B5As3Sb2 in C2, (100) surface, 15.7 Å film
functional: DFT-LDA
VBM depth below vacuum: 5.45 eV

rhombohedral InGa2B2Sb5 in R3m, (11-20) facet, 4.1 Å film
functional: r2SCAN meta-GGA
VBM depth below vacuum: 5.22 eV

AcScTeO6 in P312, (11-20) surface, 8.0 Å film
functional: r²SCAN+rVV10
VBM depth below vacuum: 6.83 eV

orthorhombic KNaC2 in Pnma, (010) facet, 8.2 Å film
functional: SCAN+rVV10
VBM depth below vacuum: 4.84 eV

Mg2TaN3 in C2/c, (110) surface, 14.9 Å film
functional: HLE17
VBM depth below vacuum: 5.23 eV

Pt3NiO8, neutral Ni antisite on the Pt site (Ni_{Pt}) in a sheet, 36-atom cell
functional: DFT-LDA
VBM depth below vacuum: 7.41 eV

SrCuAs, (11-20) film, about 8 Å thick (on the ordered crystal's own axes), with P for the outermost As
functional: r2SCAN meta-GGA
VBM depth below vacuum: 3.10 eV

Cu2CdSiS3Se in Cm, (010) surface, 7.7 Å film
functional: DFT (PBEsol)
VBM depth below vacuum: 5.71 eV